DFT results

Formula; Space group; Method; Lowest optical phonon at the zone centre (negative if imaginary) [cm⁻¹]
Sn5GeSi3C; Cm, no. 8; r2SCAN meta-GGA; 55.08